First-principles data

interstitial H near the interface of amorphous Y2O3 on amorphous SiO2, 3.7 Å into the amorphous Y2O3 from interface 1, bonded to 1 O at charge +1, bonded to 3 Y at charge -1 by hybrid DFT (HSE06) (remark: one site in one model; a metastable level; includes a wider rearrangement of the stack; the H stays a proton, with its electrons on the stack's own atoms; its depth differs with its charge; this method missed its lab check; includes rebonding) -> charge transition level above the a-Y2O3 VBM for 0 → -1, at the fixed geometry of the initial charge state 5.09 eV, reorganization energy in the final charge state, q = 0 → -1 3.52 eV, configuration coordinate displacement ΔQ for the 0/-1 transition 17.0 amu^½ Å